## MgZn₃Ge₂Si₂O₁₂ (#1)
PBEsol results
remark: doubtful
harmonic mean of the directional hole effective masses: 3.100 m0

## InGa₂TeSSe (#8)
rev-vdW-DF2 results
harmonic mean of the directional hole effective masses: 0.906 m0
energy relative to the composition-weighted average of InGa₂Te₂Se and InGa₂S₂Se in their Cm forms: 10.21 meV per atom

## SrCaZnP₂ (#36)
SCAN+rVV10 results
harmonic mean of the directional hole effective masses: 0.375 m0

## Cd2Zn2Hg2S3Se3 (Cm)
v2-sregTM results
harmonic mean of the directional hole effective masses: 0.208 m0
median energy of optical transitions: 4.876 eV